Calculated properties

Crystal	Case	Method	Remark	Result
clean vicinal Si(001)-2×1 with rebonded SB steps	reaction NH3(g) → NH2* + H* (dissociative adsorption) at two neighbouring rebonded atoms at a step's foot (bare Si and bare Si), 4.73 nm² supercell	HSE06-D3(BJ)//r²SCAN+rVV10	not checked against measurements; other bonds change too; the steps were kept buckled, though a level form with spins is lower in some methods	adsorption energy before reaction (negative if bound) -1.73 eV; overall reaction energy, from the separated reactants to the product -2.48 eV
amorphous SiO2 surface bearing 4.1 OH per square nanometer	etch step (*O)SiF3 + CF4(g) → *OCF3 + SiF4(g) (CF4 breaking the last Si-O back bond; once the site has reacted with 2 HF), reacting Si initially has nearest neighbors F at 1.56, 1.57 and 1.57 Å and O at 1.60 Å and loses its bond to the one at 1.60 Å, 1.45 nm² cell	HSE06-D3(BJ)//r²SCAN+rVV10 with a ωB97M-V cluster correction	not checked against measurements; one patch of a glass that a learned potential made; one site of one small amorphous model; the surface is metastable, as it has a lower form	reactant adsorption energy (negative if bound) -0.20 eV; net energy change from isolated reactants to isolated products 0.16 eV; reaction energy from separated reactants to adsorbed products -0.11 eV
otherwise H-covered 4H-SiC(0001)	reaction SiH3Cl(g) → SiH3* + Cl* (dissociative adsorption) at two neighbouring top atoms (bare Si and bare Si), 0.98 nm² supercell	HSE06-D3(BJ)//r²SCAN+rVV10	not checked against measurements; its electronic state is in doubt	adsorption energy before reaction (negative if bound) -0.40 eV; overall reaction energy, from the separated reactants to the product -3.60 eV
fluorinated α-Al2O3(0001), with 10.2 F per nm²	ligand transfer F* + SiCl2(CH3)2 → Cl* + SiFCl(CH3)2, which hands Cl to a top Al atom (originally bonded to 2 O and 2 F), 1.37 nm² cell	ωB97M-V//r²SCAN+rVV10	not checked against measurements; the starting site has a lower form	adsorption energy before reaction (negative if bound) -0.70 eV; energy of reaction between the separated reactants and the separated products -0.28 eV; reaction energy from the separated reactants to the adsorbed products, before desorption -0.79 eV; desorption energy of the volatile product 0.50 eV
ZrO2(-111) (monoclinic phase, bare surface)	etch step *Zr + *OH + HF(g) → *Zr-F + H2O(g) (HF turning OH into H2O; once the site has reacted with 1 HF), 1.33 nm² supercell	RPBE//r²SCAN+rVV10	not checked against measurements; other bonds change too	adsorption energy before reaction (negative if bound) -0.19 eV
β-Si3N4(0001) with 6.0 NH2 and 6.0 NH per nm²	reaction N-H* + ZrCl4 → N-ZrCl3* + HCl (first ligand exchange), 1.50 nm² cell	ωB97M-V//r²SCAN+rVV10 with a CCSD(T) cluster correction	not checked against measurements; other bonds change too	adsorption energy before reaction (negative if bound) -1.54 eV
Si0.5Ge0.5(100)-(2×1), with one H on each dimer atom	etch step (*Ge)Ge(OH)3 + H2O(g) → *GeH + Ge(OH)4(g) (H2O breaking the last Ge-Ge back bond; once the site has reacted with 2 H2O), 1.22 nm² supercell	HSE06-D3(BJ)//r²SCAN+rVV10	not checked against measurements; one random arrangement of the alloy	adsorption energy before reaction (negative if bound) -0.44 eV; energy of reaction between the separated reactants and the separated products 0.39 eV; reaction energy from the separated reactants to the adsorbed products, before desorption -0.17 eV; desorption energy of the volatile product 0.56 eV
Ge(110) surface with each topmost Ge atom bonded to one H atom	etch step (*Ge)(*GeH)2GeH + H2O(g) → (*Ge)(*GeH)2Ge(OH) + H2(g) (H2O replacing H), cell area 1.36 nm²	rev-vdW-DF2//r²SCAN+rVV10	not checked against measurements	reactant adsorption energy (negative if bound) -0.13 eV; net energy change from isolated reactants to isolated products -0.09 eV; reaction energy from separated reactants to adsorbed products -0.15 eV; desorption energy E_des of the volatile product 0.06 eV
adsorbate-free Cu2O(111)	ligand transfer O* + Hacac → O-H* + acac*, which hands acac to a top Cu atom (originally bonded to 1 O), 1.24 nm² supercell	RPBE//r²SCAN+rVV10	not checked against measurements	adsorption energy before reaction (negative if bound) -0.42 eV; reaction energy ΔEr from the isolated reactants to the product -0.32 eV
bare AlN(11-20) surface	reaction Ga(CH3)3(g) → Ga(CH3)2* + CH3* (dissociative adsorption; Ga(CH3)2 goes to the N atom and CH3 to the Al atom) at two bonded surface atoms (bare Al and bare N), 1.07 nm² supercell	RPBE//r²SCAN+rVV10	not checked against measurements	adsorption energy before reaction (negative if bound) -0.78 eV; reaction energy for the lowest-energy site found, from separated reactants to product -0.44 eV
hydroxylated monoclinic HfO2(-111), with 2.3 terminal OH and 2.3 bridging OH per nm²	reaction O-MoF5* + H2O → O-MoF4(OH)* + HF (co-reactant's ligand exchange; following O-H* + MoF6 → O-MoF5* + HF; the grafted Mo is bonded to two O of the surface), 1.31 nm² cell	r²SCAN+rVV10	not checked against measurements; the reference surface relaxed to a lower form	adsorption energy before reaction (negative if bound) -1.47 eV; E(separated products) − E(separated reactants) 0.28 eV; best-site reaction energy including product desorption, from separated reactants to separated products (best of the sites found) 0.07 eV; reaction energy from separated reactants to adsorbed products, before desorption -0.43 eV; desorption energy of the gas-phase product 0.71 eV
bare InAs(110) surface	reaction Al(CH3)3(g) → Al(CH3)2* + CH3* (dissociative adsorption; Al(CH3)2 goes to the As atom and CH3 to the In atom) at two bonded surface atoms (bare In and bare As), 1.57 nm² supercell	ωB97M-V//r²SCAN+rVV10	not checked against measurements	adsorption energy before reaction (negative if bound) -1.21 eV; overall reaction energy, from the separated reactants to the product -1.17 eV